Computed values

ZnInGaO4 [R3m], Co on In's site, ordered model, charge +1, 1 unpaired electron, no free-carrier scattering, 1e20 defects/cm³ | PBEsol (partly with r2SCAN force constants) + T-matrix and Boltzmann transport (remark: the same calculation in r2SCAN missed its lab check on dopants that give free carriers; leaves out scattering by the defect's spin or reorientation; the change in the bonds probably reaches beyond the atoms calculated; the real, disordered material conducts heat much less well; sensitive to a small gap between the defect's levels) | average phonon-defect relaxation rate 1/τ at 0.5 THz, mass mismatch only: 0.0041 ns⁻¹ | average phonon-defect relaxation rate 1/τ at 1 THz, mass mismatch only: 0.063 ns⁻¹ | average phonon-defect relaxation rate 1/τ at 1.5 THz, mass mismatch only: 0.32 ns⁻¹ | average phonon-defect relaxation rate 1/τ at 2 THz, mass mismatch only: 0.75 ns⁻¹ | average phonon-defect relaxation rate 1/τ at 3 THz, mass mismatch only: 11 ns⁻¹ | average phonon-defect relaxation rate 1/τ at 4 THz, mass mismatch only: 16 ns⁻¹